{"formula": "orthorhombic Ta₂VRu₅ (1 0 0)", "sg": "Pbam, #55", "case": "slab thickness = 13.3 Å", "xc": "BEEF-vdW", "remark": "doubtful: it includes the strain energy of another functional's geometry", "surface formation energy [J m-2]": 2.95}